Simulation summary

Task: estimate the r2SCAN result for PaScNa₂S₄ (#10).
Answer: mean Bader basin volume V_Bader of Na 9.1 Å³, mean Bader basin volume V_Bader of Sc 10.8 Å³, mean Bader basin volume V_Bader of Pa 20.5 Å³ and mean Bader basin volume V_Bader of S 30.8 Å³

Task: estimate the r2SCAN+U result for RaYb2CoO5 (Immm).
Answer: mean Bader basin volume V_Bader of Ra 25.1 Å³, mean Bader basin volume V_Bader of Yb 12.3 Å³, mean Bader basin volume V_Bader of Co 8.7 Å³ and mean Bader basin volume V_Bader of O 13.0 Å³

Q: What does r2SCAN give for Mo₃TiN₄ (#221)?
A: The unscreened Drude ħω_p is 6.11 eV, the lowest bulk plasmon energy is 12.61 eV, the −ε_1/ε_2 at 633 nm is 1.2, the absorptance averaged over the solar spectrum in the opaque limit is 25 %, the luminous transmittance T_lum for a 10 nm thin film is 23 % and the ⟨ε_2^inter⟩ (800–2500 nm) is 55.

Q: What does r2SCAN give for ZrSc₂P (#63)?
A: The 3d-projected local density of states at the Fermi level per eV per scandium atom is 0.68, the 4d-projected local density of states at the Fermi level per eV per zirconium atom is 0.41 and the 3p-projected local density of states at the Fermi level per eV per phosphorus atom is 0.068.